{"formula": "Ca2LaN2", "sg": "R-3m", "case": "(11-20) surface, 7.4 Å film", "xc": "r2SCAN+SOC", "remark": "doubtful", "E_vac − E_F [eV]": 2.0}